{"compound": "Li₄PCl", "space_group": "R3̄m, #166", "system": "+2% biaxial strain in the (0001) plane, other dimensions held", "method": "GW (G0W0 from PBE)", "calculated bandgap [eV]": 1.91}
{"compound": "NaGdTi₂O₆", "space_group": "I4̄2m, #121", "method": "HSE", "calculated bandgap [eV]": 3.72}
{"compound": "CdZnSiO₄", "space_group": "Pmc2₁, #26", "system": "at 4 GPa", "method": "HSE06@PBE", "calculated bandgap [eV]": 3.18}
{"compound": "WCrSe₄", "space_group": "P6̄m2, #187", "method": "GW (G0W0 from PBE)", "calculated bandgap [eV]": 0.94}
{"compound": "monoclinic HfO₂", "space_group": "P2₁/c, #14", "system": "-0.5% biaxial strain in the (100) plane", "experimental value": "unstrained HfO2 (monoclinic, P21/c): band gap = 5.7 eV", "method": "GW (G0W0 from PBE)", "calculated bandgap [eV]": 5.50}
{"compound": "Ge2CO2", "space_group": "I-4m2", "system": "-2.4% biaxial strain in the (001) plane", "method": "r²SCAN", "calculated bandgap [eV]": 2.05}
{"compound": "Na₄SeSO₈", "space_group": "F222, #22", "system": "-3.6% uniaxial strain along [100]", "method": "HSE06+D3(BJ)", "calculated bandgap [eV]": 6.01}
{"compound": "WMoSi4", "space_group": "P2", "system": "+0.5% biaxial strain in the (100) plane", "method": "PBE0", "remark": "doubtful: the step to a band edge, which was taken from another method's bands, may not hold here", "calculated bandgap [eV]": 1.04}
{"compound": "Ba₂SrSn₃O₉", "space_group": "P4/mmm, #123", "system": "-1.5% biaxial strain in the (001) plane", "method": "HSE06@PBE", "calculated bandgap [eV]": 3.06}
{"compound": "ordered In₀.₂Ga₀.₄Al₀.₄Sb", "space_group": "R3m, #160", "system": "+2% biaxial strain in the (0001) plane", "method": "GGA-PBE", "calculated bandgap [eV]": 0.00}
{"compound": "ordered CdS₀.₆Se₀.₄", "space_group": "Cm, #8", "system": "+3% biaxial strain in the (001) plane, other dimensions held", "method": "GGA-PBE", "calculated bandgap [eV]": 0.62}
{"compound": "In₂BiF", "space_group": "P4/nmm, #129", "system": "-0.8% biaxial strain in the (001) plane", "method": "PBE+D3(BJ)", "calculated bandgap [eV]": 0.00}
{"compound": "rhombohedral perovskite LaGaO₃", "experimental value": "LaGaO3 (orthorhombic perovskite, Pnma): band gap = 4.4 eV", "method": "GGA-PBE", "calculated bandgap [eV]": 3.33}
{"compound": "KLaHf₂O₆", "space_group": "Amm2, #38", "system": "at 8 GPa, started as Cm", "method": "r²SCAN", "calculated bandgap [eV]": 4.15}
{"compound": "fluorite-type MgF₂", "space_group": "Fm3̄m, #225", "experimental value": "MgF2 (P42/mnm): band gap = 12.2 eV", "method": "LDA", "calculated bandgap [eV]": 6.10}
{"compound": "ordered Ge₂.₅Sn₀.₅N₄", "space_group": "Pm, #6", "method": "r²SCAN", "calculated bandgap [eV]": 1.72}
{"compound": "MoCoAl2", "space_group": "P4/mmm", "method": "LDA", "calculated bandgap [eV]": 0.00}
{"compound": "Bi₆Se₂Te₇", "space_group": "C2/m, #12", "method": "rev-vdW-DF2", "calculated bandgap [eV]": 0.31}
{"compound": "ordered Sn₀.₇₅Ge₀.₂₅O₂", "space_group": "Cmmm, #65", "system": "-2% uniaxial strain along [001]", "method": "HSE06@PBE", "calculated bandgap [eV]": 2.49}
{"compound": "ordered PbS₀.₂₅Se₀.₇₅", "space_group": "P4/mmm, #123", "method": "r²SCAN", "calculated bandgap [eV]": 0.62}
{"compound": "GaB₃N₂P₂", "space_group": "Cm, #8", "method": "PBE+D3(BJ)", "calculated bandgap [eV]": 0.00}
{"compound": "SrAl₂ZrO₆", "space_group": "R32, #155", "method": "HSE06@PBE", "calculated bandgap [eV]": 5.54}
{"compound": "WMoC", "space_group": "Pnc2, #30", "method": "GGA-PBEsol", "calculated bandgap [eV]": 0.00}
{"compound": "ordered InP₀.₂₅As₀.₅Sb₀.₂₅", "space_group": "Pm, #6", "system": "-3% uniaxial strain along [010], other dimensions held", "method": "GGA-PBE", "calculated bandgap [eV]": 0.00}
{"compound": "ordered In₀.₅Ga₀.₅As₀.₅Sb₀.₅", "space_group": "P3m1, #156", "method": "HSEsol", "calculated bandgap [eV]": 0.36}
{"compound": "YbNi₂SiGe", "space_group": "I4mm, #107", "system": "+6.75% shear strain between [100] and [001]", "method": "GGA-PBEsol", "calculated bandgap [eV]": 0.00}
{"compound": "ordered In₀.₅Al₁.₅O₃", "space_group": "Cm, #8", "method": "HSE06@PBE", "calculated bandgap [eV]": 4.80}
{"compound": "ordered Hg₀.₅Zn₀.₅S", "space_group": "P3m1, #156", "system": "+1.6% uniaxial strain along [0001]", "method": "PW91", "calculated bandgap [eV]": 0.58}
{"compound": "cubic BaTiO₃", "system": "-1.6% biaxial strain in the (001) plane", "experimental value": "unstrained BaTiO3 (Pm-3m): band gap = 3.41 eV (thermal gap from high-temperature equilibrium conductivity (above 600 C), conductivity minimum vs PO2)", "method": "GW (G0W0 from PBE)", "calculated bandgap [eV]": 2.99}
{"compound": "AgBr", "space_group": "Fm3̄m, #225", "system": "on the lattice of AgCl", "experimental value": "unstrained AgBr (Fm-3m): band gap = 2.6 eV", "method": "GW (G0W0 from PBE)", "calculated bandgap [eV]": 1.72}
{"compound": "TlGaSSe", "space_group": "P3m1, #156", "system": "+2.25% biaxial strain in the (0001) plane", "method": "PBEsol0", "remark": "doubtful: the step to a band edge, which was taken from another method's bands, may not hold here", "calculated bandgap [eV]": 0.80}
{"compound": "MoAl", "space_group": "R-3m", "system": "on the lattice of TiAl", "method": "revPBE", "calculated bandgap [eV]": 0.00}